Computed values

CsLaS2 in R-3m, P incorporated on the S sublattice, 1 out of 14 by LAK (remark: doubtful: it includes the strain energy of another functional's geometry) => substitutional energy 3.49 eV
Mg2ZnO3 in C2/c, Li incorporated on the Zn sublattice, 1 out of 6 by PBE => substitutional energy 0.00 eV